With LAK on r2SCAN geometries, we obtain for an In atom (bonded to 6 O; 3.88 Å from the defect) at an O vacancy (charge 0; the missing O was bonded to 1 Ga and 2 Zn; nearest metals Ga at 1.4 Å, Zn at 1.8 Å, Zn at 1.9 Å, Ga at 2.9 Å and Ga at 3.0 Å) in a-InGaZnO₄ model prepared by cooling at 3 K/ps (remark: such values missed their lab check, which had only other elements; a learned potential made the glass) a quadrupole coupling C_Q of ¹¹⁵In of 184 MHz.